DFT results

r2SCAN+rVV10 gives a gain peak (mostly the symmetric N-H stretch of NH2 bonded to two Mo) in the infrared difference spectrum (after less before, reacting groups only, field normal to the surface, 20 cm-1 line width) of the step NH3 → NH2* + H* (NH3 dissociates at a bond to H) on bare Mo(110) (1.1 nm² cell) (remark: not checked against measurements; the product may have lower forms) an IR intensity gain per cell, expressed as a single line of equal peak height of 5.2 km/mol.
r2SCAN+rVV10 predicts that a gain peak (mostly the antisymmetric deformation of CH3 bonded to N; the higher in wavenumber of 2 such) in the infrared difference spectrum (after less before, reacting groups only, field normal to the surface, 20 cm-1 line width) of the step O-H* + SiMe2(NMe2)2 → O-SiMe2(NMe2)* + HNMe2 on hydroxylated monoclinic HfO2(-111), with 2.3 terminal OH and 2.3 bridging OH per nm² (1.3 nm² cell) (remark: not checked against measurements; the product may have lower forms) has an IR intensity gain per cell, expressed as a single line of equal peak height of 7.3 km/mol.
r2SCAN+rVV10 gives a gain peak (mostly the antisymmetric deformation of CH3 bonded to Si) in the infrared difference spectrum (after less before, reacting groups only, field normal to the surface, 20 cm-1 line width) of the step Si-H* + SiMe3(NMe2) → Si-SiMe3* + HNMe2 on H/4H-SiC(0001) (1 ML, Si on-top sites) (1.0 nm² cell) (remark: not checked against measurements; the product may have lower forms) an IR intensity gain per cell, expressed as a single line of equal peak height of 3.7 km/mol.
r2SCAN+rVV10 gives a gain peak (mostly the symmetric C-H stretch of CH3 bonded to O; the higher in wavenumber of 2 such) in the infrared difference spectrum (after less before, reacting groups only, field normal to the surface, 20 cm-1 line width) of the step O-H* + Hf(OMe)4 → O-Hf(OMe)3* + MeOH on hydroxylated α-Al₂O₃(0001) surface with 15.3 bridging OH groups per nm² (1.4 nm² cell) (remark: not checked against measurements; the product may have lower forms) an IR intensity gain per cell, expressed as a single line of equal peak height of 58 km/mol.
r2SCAN+rVV10 gives a gain peak (mostly the Ge-H stretch of GeH bonded to two Ge and Si) in the infrared difference spectrum (after less before, reacting groups only, field normal to the surface, 20 cm-1 line width) of the step Si-H* + Hf(NMe2)4 → Si-Hf(NMe2)3* + HNMe2 on Si₀.₅Ge₀.₅(100)-(2×1):H (one H bonded to each dimer atom) (1.2 nm² cell) (remark: not checked against measurements; this method's intensities are noisy on Si and Ge, and weak ones by twofold or more; one random arrangement of the alloy; the product may have lower forms) an IR intensity gain per cell, expressed as a single line of equal peak height of 20 km/mol.
r2SCAN+rVV10 gives a gain peak (mostly the C-H stretch of CH3 bonded to N; the lower in wavenumber of 2 such) in the infrared difference spectrum (after less before, reacting groups only, field normal to the surface, 20 cm-1 line width) of the step N-H* + Hf(NMe2)4 → N-Hf(NMe2)3* + HNMe2 on AlN(101̄0) surface with each top-layer Al capped by one NH₂ and each top-layer N by one H (0.9 nm² cell) (remark: not checked against measurements; noisy force constants; the product may have lower forms) an IR intensity gain per cell, expressed as a single line of equal peak height of 80 km/mol.
r2SCAN+rVV10 gives a gain peak (mostly the rock of CH3 bonded to N; the higher in wavenumber of 2 such) in the infrared difference spectrum (after less before, reacting groups only, field normal to the surface, 20 cm-1 line width) of the step Si-H* + HfCp(NMe2)3 → Si-Hf(C5H5)(NMe2)2* + HNMe2 on 2×1-reconstructed (100) face of silicon with one hydrogen atom chemisorbed on every dimer atom (1.2 nm² cell) (remark: not checked against measurements; this method's intensities are noisy on Si and Ge, and weak ones by twofold or more; the product may have lower forms) an IR intensity gain per cell, expressed as a single line of equal peak height of 5.3 km/mol.
r2SCAN+rVV10 predicts that a gain peak (mostly the C-H stretch of CH bonded to two C) in the infrared difference spectrum (after less before, reacting groups only, field normal to the surface, 20 cm-1 line width) of the step O-H* + SiPh(OMe)3 → O-SiPh(OMe)2* + MeOH on low-cristobalite SiO₂(101) (single-silanol coverage: 4.9 nm⁻²) (1.6 nm² cell) (remark: not checked against measurements; the product may have lower forms) has an IR intensity gain per cell, expressed as a single line of equal peak height of 18 km/mol.
r2SCAN+rVV10 gives a gain peak (mostly the O-H stretch of weakly hydrogen-bonded OH bonded to three Mg) in the infrared difference spectrum (after less before, reacting groups only, field normal to the surface, 20 cm-1 line width) of the step O-H* + SiMe3(NMe2) → O-SiMe3* + HNMe2 on hydroxylated MgO(111), with 13.1 bridging OH per nm² (0.9 nm² cell) (remark: not checked against measurements; the product may have lower forms) an IR intensity gain per cell, expressed as a single line of equal peak height of 79 km/mol.
r2SCAN+rVV10 gives a gain peak (mostly the antisymmetric N-C stretch of CH3 bonded to N) in the infrared difference spectrum (after less before, reacting groups only, field normal to the surface, 20 cm-1 line width) of the step Ge-H* + SiMe3(NMe2) → Ge-NMe2* + SiHMe3 on 2×1-reconstructed (100) face of germanium with one hydrogen atom chemisorbed on every dimer atom (1.3 nm² cell) (remark: not checked against measurements; this method's intensities are noisy on Si and Ge, and weak ones by twofold or more; the product may have lower forms) an IR intensity gain per cell, expressed as a single line of equal peak height of 3.0 km/mol.
r2SCAN+rVV10 predicts that a gain peak (mostly the O-H stretch of weakly hydrogen-bonded OH bonded to three In; the lower in wavenumber of 2 such) in the infrared difference spectrum (after less before, reacting groups only, field normal to the surface, 20 cm-1 line width) of the step O-H* + HfCl4 → O-HfCl3* + HCl on hydroxylated bixbyite-type In₂O₃(111) (3.4 bridging OH nm⁻²) (1.8 nm² cell) (remark: not checked against measurements; the product may have lower forms) has an IR intensity gain per cell, expressed as a single line of equal peak height of 140 km/mol.
r2SCAN+rVV10 predicts that a gain peak (mostly the antisymmetric deformation of CH3 bonded to C) in the infrared difference spectrum (after less before, reacting groups only, field normal to the surface, 20 cm-1 line width) of the step EtSH → SEt* + H* (EtSH dissociates at a bond to H) on bare copper (111) substrate (0.9 nm² cell) (remark: not checked against measurements; the product may have lower forms) has an IR intensity gain per cell, expressed as a single line of equal peak height of 7.3 km/mol.
r2SCAN+rVV10 gives a gain peak (mostly the antisymmetric C-H stretch of CH3 bonded to Si) in the infrared difference spectrum (after less before, reacting groups only, field normal to the surface, 20 cm-1 line width) of the step N-H* + SiMe3Cl → N-SiMe3* + HCl on (0001) surface of β-Si₃N₄ bearing 6.0 NH₂ and 6.0 NH per square nanometer (1.5 nm² cell) (remark: not checked against measurements; the product may have lower forms) an IR intensity gain per cell, expressed as a single line of equal peak height of 28 km/mol.